solid Ga(C14H26N3)(Me)2 (C14H26N3 has SMILES CC(C)(C)NCc1ccc(CNC(C)(C)C)[n-]1), P$\bar{1}$ molecular solid, 2 f.u. in each primitive cell, hypothetical packing borrowed from the analogous aluminum compound by rev-vdW-DF2 (remark: this method missed its lab check on differences between like compounds; this functional's sublimation energies depend on the pseudopotentials) -> ΔE$_{sub}$ (static, no vibrations) 137.6 kJ mol⁻¹, sublimation enthalpy at 298 K from the static energy with a −2RT correction 132.6 kJ mol⁻¹, cohesive energy of the crystal relative to unrelaxed molecules 147.1 kJ mol⁻¹, molecular relaxation energy (gas-phase minimum minus isolated molecule at its crystal geometry) -9.5 kJ mol⁻¹
H-terminated Si(110) (one H per surface Si atom), etch step Cl2(g) → Cl (on a further Si) + Cl (on the site's own Si and its neighbour H), with the surface's Si-H (the named bond) parted (the first reaction of Cl2 near the Si-H end group's bond of (*Si)(*SiH)2SiH), computational cell spanning 1.25 nm² in the surface plane by RPBE//r2SCAN+rVV10 (remark: r2SCAN+rVV10 missed its lab check on barriers; a lower path may exist; another bond may react more easily) -> activation energy from the adsorbed state 0.65 eV, TS energy relative to isolated reactants 0.67 eV, back-reaction barrier 0.60 eV
F adatom, S side, on free-standing monolayer Janus 2H-MoSSe by r2SCAN+rVV10 (remark: not checked against measurements) -> uncharged-defect formation energy (μ from F$_{2}$ gas) -0.59 eV
second transition state in the aqueous cleavage of the Si-O bond of Si(OH)2F-OSi(OH)3 (a cluster model of SiO2) by HF2⁻ with NH4⁺, 3 further explicit waters, etchant at 1 mol/L, its parts already together, associative path; at this point: 2 H transfers by B3LYP-D4/C-PCM -> Si–O_LG distance (LG: leaving group) 1.877 Å, imaginary frequency (absolute value) 586 cm^-1
InGaZnO$_{4}$ quenched into the amorphous state at 3 K ps⁻¹, O atom (bonded to 1 In and 2 Ga; 2.93 Å from the defect) at interstitial H (charge -1; as H on metal; nearest metals Zn at 1.7 Å, Zn at 1.9 Å, In at 2.2 Å, Ga at 2.7 Å and Ga at 3.1 Å) by LAK on r2SCAN geometries (remark: such values missed their lab check; a learned potential made the glass; usually not the lowest form at this charge; includes a lasting rearrangement of the glass) -> ¹⁷O quadrupolar coupling constant C_Q 5.32 MHz
the reactant complex of the gas-phase reaction Si(CH3)3(NHSi(CH3)3) + Si(O)(OSiH3)2 → Si(CH3)3(NHSi(OSiH3)2(OSi(CH3)3)), singlet; second reactant: a molecular model of a silanone, which is an Si=O; surface modeled: silica by PW6B95-D3(BJ)//ωB97X-D3(BJ) (remark: not checked against measurements) -> relative enthalpy ΔH at 298 K (isolated reactants taken as zero) -152.4 kJ mol⁻¹
product complex of the gas-phase reaction Ru(dmpd)2 + Si(NH2)4 → Ru(NHSi(NH2)3)(dmpd) + Hdmpd, singlet; second reactant: a molecular model of an amino group; surface modeled: silicon nitride; Hdmpd: 2,4-dimethyl-1,3-pentadiene, dmpd: 2,4-dimethylpentadienyl by PBE0-D3(BJ)//ωB97X-D3(BJ) (remark: not checked against measurements) -> relative enthalpy ΔH at 298 K (isolated reactants taken as zero) 64.9 kJ mol⁻¹
amorphous In-Ga-Zn oxide (In:Ga:Zn = 1:2:1), O atom (bonded to 1 Ga and 2 Zn at 1.82 to 2.04 Å), defect-free, quenched sample 3 by r2SCAN meta-GGA (remark: such values missed their lab check; a learned potential made the glass; the sign means little, as η is near 1) -> ¹⁷O quadrupolar coupling constant C_Q 4.38 MHz, electric field gradient asymmetry parameter 0.91
Zn$_{2}$SnO$_{4}$ (dizinc stannate) (P4$_{1}$22), Y$_{\mathrm{Zn}}$ defect, 4c Wyckoff site, 4 O neighbors, mean distance 1.99 Å by DD-RSH-CAM + a hydrogenic model with r2SCAN's band mass (remark: the host's gap may be too wide; this method missed its lab check) -> transition level ε(+/0) measured from the VBM 4.75 eV, transition level ε(+/0) measured down from the CBM 0.03 eV
the gas-phase reaction MoO2Br2 + Si(CH3)(OSiH3)3 → MoO(OSi(OSiH3)3)(CH3)Br2, second reactant: a molecular model of a methyl; surface modeled: a low-k organosilicate by ωB97M-V//ωB97X-D3(BJ) (ωB97X-V for some structures) (remark: not checked against measurements; another of the model's groups binds in the highest saddle, which may lie too low) -> 298 K activation enthalpy for the singlet channel measured from the separated-reactant asymptote 129.8 kJ mol⁻¹
bare Ru(0001), reaction Hf(NMe2)4 → C8H23HfN4* + H* (by C-H scission; Hf(NMe2)4 = tetrakis(dimethylamido)hafnium) at a full inhibitor layer of butylphosphonic acid (bound by BuPO3H2 → PC4H10O3* + ½ H2; 5.7 per nm²), 1.57 nm² cell, gas at 10 Pa by transition-state theory on optB88-vdW//r2SCAN+rVV10 (remark: not checked against measurements; a surface atom is drawn up, over an unknown barrier; from a constrained structure, not a true saddle; its electronic state is in doubt; the reference layer relaxed to a lower form; with estimated vibrations) -> log10 of the forward rate constant from the adsorbed state (s⁻¹) at 250 °C -72.3
bare (110) face of tungsten, reaction HfCp(NMe2)3 → C11H22HfN3* + H* (by C-H scission; HfCp(NMe2)3 = (cyclopentadienyl)tris(dimethylamido)hafnium) at a full inhibitor layer of N,N-dimethylaniline (bound by PhNMe2 → C8H10N* + ½ H2; 2.0 per nm²), less one molecule per cell,, cell footprint 1.48 nm² by r2SCAN+rVV10 -> C–H distance between the reacting atoms in the transition state 1.51 Å, H–W distance between the reacting atoms in the transition state 1.83 Å, C–W distance between the reacting atoms in the transition state 2.20 Å
a-In$_{2}$O$_{3}$, O atom (bonded to 4 In; 3.29 Å from the defect) at an O vacancy holding two H (charge 0; as two H on metals; the missing O was bonded to 4 In; nearest metals In at 2.0 Å, In at 2.1 Å, In at 2.9 Å, In at 3.2 Å and In at 3.6 Å) by HSE06 on r2SCAN geometries (remark: such values missed their lab check; a learned potential made the glass; the structure isn't a minimum in HSE06) -> ¹⁷O quadrupolar coupling constant C_Q 3.04 MHz
a-InGaZnO (In:Ga:Zn = 5:1:3), O atom (bonded to 3 In and 1 Zn; 2.64 Å from the defect) (the lower in shift of 2 such) at an O vacancy holding one H (charge +1; as H on metal; the missing O was bonded to 3 In and 1 Ga; nearest metals Ga at 1.8 Å, In at 2.2 Å, In at 2.3 Å, In at 2.3 Å and In at 3.4 Å) by r2SCAN meta-GGA (remark: not checked against measurements; a learned potential made the glass; without the cell's charged background, about 0.2 eV higher per unit of positive charge; with the core hole its sign may differ) -> O 1s binding energy shift without final-state effects, relative to the O average in the defect-free film 0.11 eV, O 1s binding energy shift without final-state effects, relative to the same atom in the absence of the defect 0.30 eV
substitutional Cl at a lattice site 0.7 Å below the stepped Rh(211) surface, Cl does not stay on-site when relaxed by rev-vdW-DF2 (remark: this method missed its lab check on pure metals; metastable, as the impurity lies lower away from the site) -> substitutional formation energy E$_{f}$ (μ_Cl from gaseous HCl minus 1/2 H$_{2}$, μ_Rh from bulk solid Rh) -0.01 eV, energy of segregation from the corresponding site 4.5 Å deep to this site (negative if favorable) -3.45 eV
cyclo-CH$_{2}$CH$_{2}$CH$_{2}$CH$_{2}$CH adsorbed on the Co/Si-terminated CoSi$_{2}$(110) surface by optB88-vdW//rev-vdW-DF2 (remark: the same calculation in rev-vdW-DF2 missed its lab check) -> E$_{form}$ using CH$_{4}$ gas and H$_{2}$ gas as references 3.21 eV